Simulation summary

| Crystal | Symmetry | Case | Theory | Remark | Result |
|---|---|---|---|---|---|
| MgZnHfTiN4 | P2/m | - | PET-OMat-S (machine-learned potential) | - | bulk modulus 195 GPa |
| Mo₂Ti₃Si₂C₇ | R3m | - | HSE12 | - | computed band gap 0.0 eV |
| NaHTe | P2₁/m | - | TASK | - | computed band gap 3.3 eV |
| CdAu₂SiS₄ | Pmn2₁ | cell parameters taken from Au₂ZnSiS₄ | DD-PBE0+SOC | - | computed smallest direct gap 2.534 eV |
| Ba3ZnN2O | P4/mmm | - | WC | - | volume 22 Å³ per atom |
| GaInSSe | Cm | - | r2SCAN+D3(BJ) | - | shortest distance from Ga to its first shell of neighbours 2.375 Å; longest distance from Ga to its first shell of neighbours 2.621 Å |
| GaZn₂Ti₃ | P4/mmm | - | DFT-PBEsol | - | density of states within about 0.2 eV of the Fermi level 0.943 states/eV per atom |
| scandium vanadate | P2/c | -1.6% [010] uniaxial strain | DFT-PBEsol | doubtful: two programs disagree under PBEsol | static dielectric constant 30 |
| Ga₂Li₂S₃Se | C2 | sheared by +6.75% between the [001] and [010] axes | DFT-PBEsol | without LO-TO splitting | highest zone-center phonon frequency 381 cm⁻¹ |
| ScSbNi₂O₆ | R3 | -0.5% biaxial strain parallel to (11-20) | SevenNet-l3i5 (machine-learned potential) | not the ground state | energy relative to the unstrained cell 0.460 meV/atom; mean in-plane stress, positive in tension -1.322 GPa |
| Rh2CuZn3 | Cmmm | - | DFT-PBEsol | - | formation energy -0.3 eV per atom |
| orthorhombic mercuric oxide | - | sheared by +2.25% between the [100] and [001] axes | rVV10 | - | lowest optical phonon at the zone centre (negative if imaginary) 36.19 cm⁻¹ |